Relaxed structures from a DFT study of interstitial Zr at the Frank partial of vacancy type in Si (Fd-3m)

They can include metastable forms and reference structures, such as a clean host or a free molecule. Learned potentials proposed many of the starting structures, and made any amorphous part.

The defect in the dipole's cell (Si616Zr, charge +1, net moment 1 μB), relaxed in r2SCAN:
617
Lattice="21.269 -20.057 -2.2998 19.0102 20.057 1.6686 0 0 15.3992" pbc="T T T"
Si 34.01 -6.089 -0.566
Si 34.011 -3.693 -0.586
Si 36.238 -2.805 -0.593
Si 31.842 -7.115 -0.53
Zr 28.82 -0.764 -0.453
Si 22.959 -13.414 -0.352
Si 22.989 -11.069 -0.358
Si 29.696 -10.639 -0.436
Si 25.215 -10.226 -0.385
Si 25.237 -7.884 -0.385
Si 20.746 -7.287 -0.355
Si 27.414 -6.945 -0.419
Si 20.76 -4.974 -0.357
Si 27.449 -4.616 -0.407
Si 22.974 -4.201 -0.364
Si 29.47 -3.405 -0.439
Si 18.637 -1.135 -0.387
Si 18.39 -17.289 -0.324
Si 20.668 -16.538 -0.334
Si 20.701 -14.19 -0.331
Si 16.151 -13.312 -0.293
Si 16.182 -10.944 -0.289
Si 18.468 -10.334 -0.324
Si 18.501 -8.011 -0.335
Si 14.019 -6.859 -0.292
Si 14.042 -4.529 -0.33
Si 16.352 -4.161 -0.348
Si 22.925 -1.906 -0.329
Si 25.083 -1.069 -0.302
Si 11.75 -9.673 -0.191
Si 11.725 -7.291 -0.16
Si 25.023 1.198 -0.186
Si 7.339 -6.026 -0.083
Si 7.375 -3.617 -0.038
Si 9.65 -2.876 -0.044
Si 0.535 0.386 0.036
Si 2.788 -0.381 0.054
Si 7.298 0.434 0.139
Si 9.537 -0.352 0.248
Si 29.229 1.363 0.976
Si 30.852 -0.658 1.134
Si 13.201 -1.365 1.265
Si 33.112 -0.529 1.311
Si 39.66 -0.386 1.319
Si 37.404 0.383 1.305
Si 30.733 -6.469 1.438
Si 30.723 -4.091 1.415
Si 32.903 -2.986 1.372
Si 15.482 -1.14 1.418
Si 30.419 3.363 1.404
Si 32.808 3.655 1.38
Si 32.876 6.097 1.416
Si 26.344 -13.29 1.548
Si 26.371 -10.921 1.537
Si 28.559 -9.945 1.504
Si 28.593 -7.571 1.501
Si 24.114 -7.17 1.549
Si 26.333 -3.943 1.542
Si 19.685 -1.914 1.529
Si 15.452 1.123 1.517
Si 28.525 7.448 1.485
Si 28.501 9.818 1.518
Si 21.823 -17.296 1.589
Si 24.087 -16.504 1.58
Si 17.283 -14.126 1.623
Si 24.11 -14.145 1.571
Si 19.564 -13.43 1.598
Si 19.6 -11.09 1.597
Si 21.855 -10.331 1.572
Si 15.104 -10.069 1.644
Si 21.885 -7.996 1.569
Si 15.109 -7.726 1.627
Si 17.402 -7.228 1.591
Si 17.434 -4.931 1.575
Si 24.128 -4.838 1.564
Si 19.659 -4.219 1.566
Si 12.966 -3.645 1.593
Si 26.251 -1.618 1.64
Si 21.844 -1.144 1.572
Si 21.79 1.157 1.622
Si 17.561 1.945 1.582
Si 23.948 4.213 1.608
Si 26.24 4.623 1.561
Si 19.553 5.008 1.644
Si 26.247 6.958 1.572
Si 21.769 8.054 1.633
Si 21.781 10.372 1.642
Si 24.057 11.009 1.604
Si 24.074 13.367 1.624
Si 12.829 -10.604 1.716
Si 23.945 1.936 1.704
Si 17.357 4.221 1.666
Si 12.766 4.397 1.737
Si 19.535 7.314 1.663
Si 14.976 7.788 1.713
Si 15.005 10.147 1.724
Si 17.229 11.035 1.689
Si 17.256 13.387 1.697
Si 19.509 14.187 1.669
Si 19.534 16.536 1.683
Si 21.807 17.296 1.669
Si 8.397 -6.957 1.827
Si 10.648 -6.343 1.79
Si 10.658 -3.93 1.839
Si 12.789 6.771 1.758
Si 10.55 10.546 1.779
Si 3.951 -3.539 1.916
Si 6.225 -2.792 1.904
Si 10.682 3.125 1.937
Si 6.207 3.643 1.943
Si 6.217 6.032 1.918
Si 8.4 7.02 1.885
Si 6.174 -0.385 2.038
Si 3.932 0.404 1.991
Si 3.966 2.793 1.954
Si 10.563 0.665 2.231
Si 28.033 -0.158 2.355
Si 12.616 -0.123 3.132
Si 34.027 -6.112 3.306
Si 34.041 -3.721 3.303
Si 36.26 -2.812 3.265
Si 29.931 -1.1 3.26
Si 36.326 -0.414 3.251
Si 34.106 0.381 3.258
Si 33.976 2.806 3.29
Si 36.252 3.564 3.271
Si 29.699 -10.649 3.425
Si 31.868 -7.156 3.361
Si 27.454 -6.894 3.442
Si 29.625 -3.456 3.396
Si 16.497 -1.896 3.355
Si 18.648 -1.137 3.443
Si 14.234 1.576 3.432
Si 29.561 4.187 3.434
Si 29.582 6.555 3.429
Si 31.851 7.067 3.362
Si 18.397 -17.284 3.527
Si 20.673 -16.532 3.516
Si 20.708 -14.184 3.519
Si 22.966 -13.404 3.499
Si 22.999 -11.056 3.494
Si 18.465 -10.339 3.527
Si 25.229 -10.205 3.468
Si 18.49 -8.02 3.515
Si 25.263 -7.854 3.47
Si 20.731 -7.301 3.496
Si 20.734 -4.992 3.494
Si 14.042 -4.531 3.518
Si 27.483 -4.538 3.472
Si 16.352 -4.162 3.499
Si 22.938 -4.225 3.486
Si 22.837 -1.937 3.505
Si 24.965 -1.121 3.534
Si 18.594 1.162 3.495
Si 20.742 1.937 3.535
Si 27.295 3.717 3.499
Si 22.864 4.976 3.539
Si 22.874 7.276 3.549
Si 25.155 7.81 3.507
Si 25.152 10.153 3.516
Si 27.422 10.722 3.463
Si 16.162 -13.315 3.557
Si 16.182 -10.95 3.561
Si 14.017 -6.862 3.557
Si 24.922 1.146 3.645
Si 13.97 3.855 3.635
Si 20.654 4.243 3.556
Si 16.157 4.81 3.601
Si 16.146 7.136 3.627
Si 18.367 7.994 3.593
Si 18.382 10.326 3.606
Si 20.632 11.107 3.573
Si 20.658 13.445 3.587
Si 16.108 14.123 3.627
Si 22.933 14.159 3.556
Si 16.124 16.488 3.627
Si 18.38 17.295 3.612
Si 11.746 -9.682 3.659
Si 11.724 -7.297 3.688
Si 11.652 7.458 3.698
Si 11.688 9.842 3.703
Si 13.862 10.858 3.657
Si 13.887 13.234 3.658
Si 7.337 -6.024 3.767
Si 7.373 -3.615 3.811
Si 9.649 -2.875 3.805
Si 9.543 6.294 3.81
Si 2.787 -0.38 3.903
Si 0.534 0.386 3.886
Si 27.205 1.401 3.858
Si 7.346 2.864 3.871
Si 9.535 3.869 3.856
Si 7.295 0.435 3.99
Si 9.537 -0.35 4.1
Si 30.804 0.296 5.033
Si 13.211 -1.365 5.112
Si 32.909 -2.928 5.221
Si 33.01 -0.476 5.153
Si 39.687 -0.386 5.186
Si 37.447 0.387 5.182
Si 30.598 2.923 5.206
Si 32.862 3.663 5.232
Si 30.739 -6.45 5.304
Si 30.778 -4.055 5.309
Si 15.495 -1.139 5.263
Si 32.896 6.091 5.265
Si 21.822 -17.295 5.443
Si 24.086 -16.502 5.431
Si 24.111 -14.142 5.422
Si 19.569 -13.427 5.45
Si 26.345 -13.285 5.4
Si 19.602 -11.088 5.448
Si 26.375 -10.914 5.39
Si 21.857 -10.327 5.422
Si 28.562 -9.936 5.358
Si 21.884 -7.994 5.418
Si 28.603 -7.556 5.36
Si 17.392 -7.237 5.442
Si 24.112 -7.159 5.397
Si 17.421 -4.94 5.426
Si 24.117 -4.829 5.407
Si 19.642 -4.227 5.418
Si 26.307 -3.891 5.393
Si 12.967 -3.644 5.441
Si 19.652 -1.922 5.381
Si 21.801 -1.152 5.423
Si 15.453 1.124 5.353
Si 17.561 1.944 5.41
Si 26.218 4.599 5.423
Si 26.24 6.94 5.42
Si 28.514 7.447 5.363
Si 28.495 9.816 5.381
Si 24.053 11.013 5.444
Si 17.291 -14.124 5.475
Si 15.095 -10.082 5.492
Si 15.1 -7.737 5.476
Si 26.121 -1.584 5.497
Si 21.738 1.148 5.473
Si 23.885 1.915 5.547
Si 17.356 4.22 5.51
Si 23.928 4.193 5.463
Si 19.551 5.007 5.485
Si 19.532 7.314 5.508
Si 21.764 8.053 5.477
Si 21.778 10.372 5.488
Si 17.228 11.035 5.539
Si 17.256 13.387 5.547
Si 24.071 13.37 5.469
Si 19.508 14.188 5.518
Si 19.534 16.537 5.533
Si 21.807 17.298 5.517
Si 12.819 -10.622 5.564
Si 10.648 -6.343 5.638
Si 12.766 4.397 5.588
Si 12.789 6.771 5.61
Si 14.976 7.787 5.564
Si 15.005 10.146 5.576
Si 8.396 -6.952 5.677
Si 10.659 -3.929 5.686
Si 8.402 7.012 5.742
Si 10.563 10.518 5.656
Si 3.948 -3.536 5.766
Si 6.223 -2.789 5.753
Si 27.734 0.126 5.827
Si 3.923 0.403 5.845
Si 3.964 2.792 5.806
Si 10.683 3.126 5.787
Si 6.206 3.64 5.795
Si 6.216 6.028 5.772
Si 6.169 -0.383 5.889
Si 10.572 0.665 6.081
Si 29.719 -0.706 6.856
Si 12.63 -0.121 6.981
Si 34.039 -3.686 7.149
Si 29.587 -3.194 7.146
Si 36.263 -2.804 7.118
Si 36.309 -0.408 7.1
Si 34.087 0.396 7.083
Si 34 2.817 7.146
Si 36.268 3.567 7.131
Si 31.868 -7.133 7.221
Si 34.025 -6.086 7.154
Si 16.492 -1.899 7.212
Si 29.6 4.002 7.166
Si 29.601 6.433 7.227
Si 31.847 7.044 7.203
Si 22.968 -13.398 7.35
Si 23.004 -11.047 7.343
Si 29.701 -10.643 7.277
Si 25.236 -10.185 7.316
Si 25.273 -7.826 7.314
Si 20.725 -7.305 7.344
Si 27.466 -6.835 7.282
Si 20.725 -4.998 7.343
Si 27.504 -4.457 7.292
Si 16.346 -4.164 7.35
Si 22.925 -4.227 7.334
Si 18.642 -1.14 7.306
Si 18.55 1.158 7.341
Si 14.254 1.576 7.282
Si 27.296 3.713 7.343
Si 25.14 7.825 7.335
Si 27.417 10.728 7.313
Si 18.396 -17.284 7.387
Si 20.674 -16.532 7.372
Si 20.709 -14.182 7.372
Si 16.159 -13.316 7.406
Si 16.179 -10.952 7.41
Si 18.462 -10.342 7.376
Si 18.486 -8.023 7.365
Si 14.014 -6.865 7.406
Si 14.038 -4.533 7.368
Si 22.771 -1.945 7.367
Si 24.875 -1.119 7.399
Si 20.686 1.937 7.375
Si 20.637 4.244 7.406
Si 16.158 4.807 7.449
Si 22.845 4.976 7.385
Si 22.863 7.276 7.394
Si 18.368 7.992 7.442
Si 25.145 10.164 7.355
Si 20.63 11.107 7.421
Si 20.656 13.446 7.437
Si 22.93 14.162 7.403
Si 11.745 -9.685 7.503
Si 11.721 -7.299 7.536
Si 24.839 1.148 7.509
Si 13.972 3.853 7.485
Si 16.147 7.134 7.478
Si 18.381 10.326 7.456
Si 13.869 10.85 7.518
Si 13.9 13.224 7.526
Si 16.117 14.12 7.485
Si 16.135 16.484 7.488
Si 18.388 17.294 7.467
Si 7.335 -6.015 7.613
Si 27.112 1.416 7.631
Si 11.658 7.447 7.559
Si 11.699 9.827 7.573
Si 7.374 -3.61 7.659
Si 9.651 -2.874 7.654
Si 7.347 2.862 7.723
Si 9.536 3.865 7.709
Si 9.546 6.288 7.665
Si 2.786 -0.381 7.767
Si 0.532 0.387 7.758
Si 7.298 0.433 7.838
Si 9.54 -0.351 7.946
Si 30.698 0.368 8.824
Si 13.214 -1.363 8.965
Si 32.925 -0.436 8.96
Si 39.651 -0.385 9.05
Si 30.704 -6.353 9.116
Si 30.713 -3.908 9.094
Si 32.884 -2.881 9.056
Si 15.497 -1.14 9.121
Si 37.391 0.387 9.053
Si 30.583 2.932 9.06
Si 32.853 3.665 9.078
Si 32.893 6.089 9.113
Si 26.345 -13.278 9.248
Si 26.376 -10.904 9.236
Si 28.561 -9.916 9.2
Si 28.601 -7.527 9.196
Si 24.112 -7.154 9.242
Si 24.12 -4.825 9.248
Si 26.31 -3.878 9.228
Si 15.46 1.123 9.216
Si 26.203 4.666 9.221
Si 26.229 6.986 9.245
Si 28.526 7.406 9.162
Si 28.502 9.79 9.207
Si 21.824 -17.293 9.295
Si 24.087 -16.499 9.283
Si 17.282 -14.128 9.325
Si 24.113 -14.138 9.272
Si 19.563 -13.43 9.299
Si 19.6 -11.09 9.296
Si 21.856 -10.327 9.271
Si 15.096 -10.077 9.341
Si 21.884 -7.993 9.265
Si 15.101 -7.734 9.326
Si 17.392 -7.236 9.292
Si 17.42 -4.939 9.277
Si 19.64 -4.228 9.27
Si 12.969 -3.642 9.292
Si 19.648 -1.922 9.251
Si 26.086 -1.577 9.323
Si 21.795 -1.15 9.303
Si 21.659 1.149 9.316
Si 17.571 1.942 9.282
Si 23.919 4.208 9.306
Si 19.543 5.006 9.338
Si 21.761 8.053 9.326
Si 21.776 10.373 9.336
Si 24.049 11.022 9.287
Si 24.069 13.376 9.315
Si 12.821 -10.613 9.412
Si 23.78 1.934 9.376
Si 17.352 4.217 9.363
Si 12.771 4.389 9.441
Si 19.53 7.313 9.359
Si 14.98 7.784 9.418
Si 15.01 10.143 9.435
Si 17.232 11.033 9.394
Si 17.259 13.387 9.406
Si 19.51 14.187 9.373
Si 19.533 16.537 9.391
Si 21.806 17.296 9.373
Si 8.398 -6.948 9.515
Si 10.65 -6.34 9.485
Si 10.66 -3.927 9.536
Si 12.795 6.762 9.466
Si 10.562 10.532 9.511
Si 3.952 -3.541 9.619
Si 6.226 -2.791 9.605
Si 27.694 0.137 9.554
Si 10.685 3.121 9.638
Si 6.207 3.643 9.646
Si 6.218 6.031 9.622
Si 8.403 7.016 9.593
Si 6.176 -0.385 9.74
Si 3.934 0.404 9.696
Si 3.965 2.793 9.657
Si 10.568 0.663 9.931
Si 29.653 -0.631 10.69
Si 12.623 -0.123 10.832
Si 31.835 -7.091 11.037
Si 34.001 -6.063 11
Si 33.986 -3.658 11.004
Si 29.563 -3.139 11.007
Si 36.224 -2.799 10.973
Si 36.204 -0.403 10.968
Si 33.923 0.391 10.969
Si 33.969 2.816 10.999
Si 36.249 3.561 10.982
Si 29.586 4.054 11.001
Si 31.846 7.056 11.048
Si 29.699 -10.639 11.114
Si 27.465 -6.831 11.126
Si 27.506 -4.449 11.127
Si 16.497 -1.894 11.072
Si 14.247 1.572 11.136
Si 27.27 3.849 11.137
Si 29.594 6.467 11.064
Si 27.419 10.734 11.138
Si 18.385 -17.284 11.235
Si 20.666 -16.532 11.222
Si 20.706 -14.182 11.221
Si 22.966 -13.398 11.199
Si 23.003 -11.046 11.191
Si 18.464 -10.338 11.225
Si 25.234 -10.183 11.164
Si 18.489 -8.019 11.214
Si 25.274 -7.824 11.158
Si 20.73 -7.302 11.193
Si 20.731 -4.994 11.192
Si 14.043 -4.527 11.219
Si 16.353 -4.16 11.203
Si 22.934 -4.228 11.183
Si 22.814 -1.944 11.237
Si 18.647 -1.135 11.174
Si 18.574 1.163 11.22
Si 26.925 1.584 11.178
Si 22.84 4.984 11.232
Si 22.864 7.284 11.244
Si 25.135 7.854 11.173
Si 25.143 10.185 11.198
Si 16.155 -13.311 11.255
Si 16.181 -10.946 11.259
Si 14.02 -6.857 11.256
Si 24.931 -1.114 11.276
Si 24.712 1.15 11.325
Si 20.716 1.941 11.269
Si 13.974 3.849 11.339
Si 20.636 4.247 11.257
Si 16.16 4.804 11.304
Si 16.151 7.13 11.331
Si 18.371 7.99 11.295
Si 18.386 10.323 11.309
Si 20.635 11.105 11.273
Si 20.66 13.443 11.289
Si 16.11 14.127 11.338
Si 22.935 14.156 11.257
Si 16.121 16.492 11.348
Si 18.378 17.296 11.324
Si 11.751 -9.67 11.352
Si 11.727 -7.288 11.386
Si 11.658 7.449 11.407
Si 11.698 9.831 11.421
Si 13.865 10.862 11.368
Si 13.889 13.242 11.378
Si 7.339 -6.026 11.464
Si 7.376 -3.617 11.51
Si 9.651 -2.875 11.505
Si 9.548 6.287 11.513
Si 2.791 -0.382 11.609
Si 0.539 0.388 11.596
Si 7.348 2.862 11.572
Si 9.537 3.865 11.557
Si 7.3 0.433 11.689
Si 9.54 -0.352 11.798
Si 13.203 -1.364 12.816
Si 30.338 0.471 12.806
Si 32.812 -2.886 12.931
Si 32.702 -0.439 12.876
Si 39.658 -0.386 12.875
Si 37.403 0.387 12.864
Si 30.54 3.007 12.906
Si 32.832 3.68 12.923
Si 28.559 -9.928 13.041
Si 28.59 -7.547 13.04
Si 30.687 -6.361 12.958
Si 30.653 -3.931 12.969
Si 15.484 -1.14 12.971
Si 27.746 0.451 12.972
Si 26.179 4.733 13.043
Si 32.887 6.105 12.964
Si 28.516 7.476 12.984
Si 28.499 9.837 13.044
Si 21.824 -17.295 13.139
Si 24.087 -16.502 13.128
Si 24.111 -14.142 13.119
Si 19.559 -13.43 13.149
Si 26.344 -13.283 13.094
Si 19.599 -11.089 13.145
Si 26.372 -10.912 13.082
Si 21.856 -10.326 13.12
Si 21.889 -7.99 13.113
Si 17.405 -7.224 13.142
Si 24.12 -7.155 13.091
Si 17.435 -4.928 13.129
Si 24.137 -4.819 13.095
Si 19.659 -4.217 13.123
Si 26.339 -3.888 13.079
Si 12.967 -3.644 13.143
Si 19.679 -1.912 13.11
Si 15.453 1.122 13.069
Si 17.561 1.944 13.139
Si 26.226 7.04 13.087
Si 24.057 11.011 13.149
Si 17.276 -14.127 13.174
Si 15.111 -10.058 13.191
Si 15.113 -7.718 13.176
Si 26.268 -1.549 13.153
Si 21.836 -1.139 13.166
Si 21.75 1.165 13.207
Si 17.357 4.22 13.217
Si 23.917 4.22 13.154
Si 19.552 5.007 13.195
Si 19.535 7.314 13.213
Si 21.767 8.055 13.18
Si 21.781 10.373 13.19
Si 17.233 11.033 13.241
Si 24.074 13.368 13.172
Si 19.512 14.186 13.222
Si 19.536 16.535 13.238
Si 21.809 17.294 13.221
Si 12.837 -10.584 13.264
Si 10.649 -6.342 13.338
Si 23.896 1.945 13.306
Si 12.769 4.389 13.29
Si 12.796 6.761 13.313
Si 14.98 7.784 13.265
Si 15.011 10.143 13.278
Si 10.547 10.559 13.339
Si 17.26 13.386 13.251
Si 8.398 -6.955 13.373
Si 10.659 -3.929 13.387
Si 8.402 7.019 13.435
Si 3.954 -3.542 13.468
Si 6.227 -2.794 13.454
Si 3.934 0.403 13.542
Si 3.968 2.792 13.504
Si 10.684 3.122 13.488
Si 6.208 3.643 13.493
Si 6.218 6.032 13.468
Si 6.176 -0.387 13.588
Si 10.565 0.664 13.781
Si 12.618 -0.122 14.683
Si 33.991 0.384 14.731
Si 36.251 -0.408 14.765
Si 33.947 2.809 14.841
Si 36.234 3.561 14.835
Si 29.579 4.259 14.789
Si 16.489 -1.896 14.915
Si 27.287 3.948 14.931
Si 29.596 6.61 14.892
Si 31.865 7.093 14.899
Si 14.241 1.574 14.988
Si 27.291 1.655 14.977
Si 27.423 10.725 15.003
Si 18.577 1.163 15.065
Si 20.72 1.941 15.116
Si 20.649 4.247 15.113
Si 22.858 4.986 15.092
Si 22.871 7.285 15.099
Si 25.151 7.825 15.056
Si 18.371 7.992 15.145
Si 25.151 10.164 15.067
Si 20.636 11.105 15.124
Si 20.661 13.443 15.138
Si 22.935 14.156 15.108
Si 13.973 3.851 15.188
Si 16.159 4.808 15.154
Si 16.15 7.133 15.18
Si 11.654 7.456 15.245
Si 11.69 9.841 15.249
Si 18.386 10.324 15.158
Si 13.863 10.859 15.205
Si 13.886 13.237 15.206
Si 16.108 14.124 15.178
Si 16.12 16.489 15.182
Si 18.378 17.294 15.164
Si 7.348 2.863 15.42
Si 9.535 3.868 15.405
Si 9.545 6.293 15.358
